Simulation summary

r2SCAN meta-GGA run on VPd4Au3 (Fmmm), (001) in-plane biaxial strain of -3% (remark: doubtful: the cells may be in different spin or electronic states, so their differences needn't come from the stated change) finished: N(E) within ~0.4 eV of E_F = 0.715 states/eV per atom, maximum atom-resolved spin moment = 1.933 μB, total energy per atom referenced to zero strain = 10.49 meV atom⁻¹, mean biaxial stress (tension positive) = -4.677 GPa
r2SCAN+D3(BJ) run on Sr3Ru2O7 (I4/mmm), -1% biaxial strain in the (110) plane finished: N(E) within ~0.4 eV of E_F = 0.248 states/eV per atom, spin polarisation near the Fermi level = -81.74 %, maximum atom-resolved spin moment = 1.248 μB
HSE06+D3(BJ) run on NbMoWReSe8 (Pmm2) finished: N(E) within ~0.4 eV of E_F = 0.274 states/eV per atom
r2SCAN+SOC run on Sr4Pd8Bi3Sb (Fmm2), (010) in-plane biaxial strain of +3% finished: N(E) within ~0.4 eV of E_F = 0.441 states/eV per atom
r2SCAN+D3(BJ) run on C14H10N4S4 (C2/m) finished: N(E) within ~0.4 eV of E_F = 0.171 states/eV per atom
DFT (PBEsol) run on In5AlN4P2 (P3m1), -1% uniaxial strain along [11-20] finished: N(E) within ~0.4 eV of E_F = 0.106 states/eV per atom, total energy per atom referenced to zero strain = 0.538 meV atom⁻¹, uniaxial stress (tension positive) = -0.996 GPa
SCAN+rVV10 run on ordered InP0.5As0.5 (P-3m1), P-3m1 ordered phase, 25% dissimilar pairs finished: N(E) within ~0.4 eV of E_F = 0.345 states/eV per atom
HISS+SOC run on Nb8Ni3Ru (C2/m) (remark: doubtful: it relaxed to a cell whose proportions differ from the given one's by over 8%) finished: N(E) within ~0.4 eV of E_F = 0.670 states/eV per atom
optPBE-vdW run on ScTiCu4In2 (P4/mmm), P4/mmm ordered phase, 33% dissimilar pairs finished: N(E) within ~0.4 eV of E_F = 0.663 states/eV per atom
vdW-DF-C09 run on Zr4HfAlN6 (C2/m) finished: N(E) within ~0.4 eV of E_F = 0.274 states/eV per atom
DFT (PBEsol) run on MnPd4Ag (P-1) finished: N(E) within ~0.4 eV of E_F = 0.817 states/eV per atom, highest Gamma-point phonon wavenumber of the calculated cell = 218.3 cm^-1, maximum atom-resolved spin moment = 3.928 μB
DFT-LDA run on TiTaO4 (C2/m) finished: N(E) within ~0.4 eV of E_F = 0.443 states/eV per atom, spin polarisation near the Fermi level = 0.27 %, maximum atom-resolved spin moment = 0.299 μB
rSCAN run on MoRu5CoAl5 (I-4m2) finished: N(E) within ~0.4 eV of E_F = 0.426 states/eV per atom
HSE06 hybrid DFT run on SrSb2 (P21/m) finished: N(E) within ~0.4 eV of E_F = 0.153 states/eV per atom
r2SCAN+D3(BJ) run on Bi8TeSe3O2 (Pm) finished: N(E) within ~0.4 eV of E_F = 0.209 states/eV per atom
r2SCAN+rVV10 run on NbCu2CoAl2 (Pmma), -1% [010] uniaxial strain finished: N(E) within ~0.4 eV of E_F = 0.527 states/eV per atom, total energy per atom referenced to zero strain = 0.448 meV atom⁻¹, uniaxial stress (tension positive) = -1.035 GPa
AM05 run on Pd4Mg3Al (Im-3m) finished: N(E) within ~0.4 eV of E_F = 0.366 states/eV per atom
r2SCAN+D3(BJ) run on Sb3AsS3 (R-3m), (0001)-plane biaxial strain: +1.5%, cell clamped out of plane finished: N(E) within ~0.4 eV of E_F = 0.082 states/eV per atom, total energy per atom referenced to zero strain = 4.497 meV atom⁻¹, mean biaxial stress (tension positive) = 1.904 GPa
DFT (PBEsol) run on GdY3Cu2O8 (Amm2), +1% [010] uniaxial strain finished: N(E) within ~0.4 eV of E_F = 0.127 states/eV per atom, spin polarisation near the Fermi level = 7.46 %, maximum atom-resolved spin moment = 6.840 μB, total energy per atom referenced to zero strain = 1.301 meV atom⁻¹, uniaxial stress (tension positive) = 3.419 GPa
BEEF-vdW run on C20H16Br4InS8Se8 (P-1) finished: N(E) within ~0.4 eV of E_F = 0.071 states/eV per atom
r2SCAN meta-GGA run on WMoRuCo5 (C2) finished: N(E) within ~0.4 eV of E_F = 0.834 states/eV per atom
DFT-LDA run on 4Hb-TaSe2, -2.4% [11-20] uniaxial strain finished: N(E) within ~0.4 eV of E_F = 0.550 states/eV per atom
DFT (PBEsol) run on Ti12CO3N2 (Cmm2), 10 GPa finished: N(E) within ~0.4 eV of E_F = 0.513 states/eV per atom
GAM run on Mg4La4Li3CdIn4 (P-43m) finished: N(E) within ~0.4 eV of E_F = 0.922 states/eV per atom